First-principles data

Within PET-OMat-S (machine-learned potential), the (100) facet of cobalt monoboride (CoB) (Pnma) (10.2 Å thick film) is found to have a surface energy γ of 2.86 J/m2. The (11-20) facet of TiBi2AlO6 (R-3) (5.5 Å thick film) was studied in DFT-r2SCAN, where its surface energy γ equals 0.49 J/m2. Within MACE-MPA-0+D3(BJ) (machine-learned potential), the (010) facet of ordered Mg0.25Zn0.75O (Amm2) (11.9 Å thick film) is found to have a surface energy γ of 2.61 J/m2. Within DFT-r2SCAN, Ti_Sc (site 1 of 3) in YSc2N3 (C2/m) (1-in-8 replacement) (remark: doubtful: it includes the strain energy of another functional's geometry) is found to have a substitution energy E_sub of 0.64 eV. Within revPBE, a (001) film of manganese monoboride (MnB) (film thickness ~8 Å) is found to have a theoretical band gap of 0.00 eV. Within DFT-PBEsol, IrCo2NiAl4 (Pmmm) is found to have a formation enthalpy of -0.71 eV/atom. Within DFT-PBE, the (110) surface of L10 FePd (P4/mmm) (3.8 Å film) is found to have a density of states within about 0.2 eV of the Fermi energy of 1.059 states/eV per atom, a spin polarization around the Fermi energy of -66.86 % and a maximum site-projected spin moment of 3.078 μB. barium sulphite (BaSO3) (P21/m) was studied in DFT-PBEsol, where its static dielectric constant κ equals 9.0. ordered GaSb0.25P0.75 (P-43m) was studied in PET-MAD-S 1.6 (machine-learned potential), where its compression modulus equals 69 GPa. Within DFT-r2SCAN, SrAuSi3 (I4mm) is found to have a density of states within about 0.4 eV of the Fermi energy of 0.250 states/eV per atom. A sheet of PbZnTe2 (P63mc) (2 layers) was studied in DFT (LDA) (remark: doubtful), where its E_vac − E_CBM equals 4.27 eV. Within MACE-MPA-0 (machine-learned potential), the (0001) facet of Fe3Sn (P63/mmc) (6.4 Å thick film) is found to have a surface energy γ of 1.38 J/m2.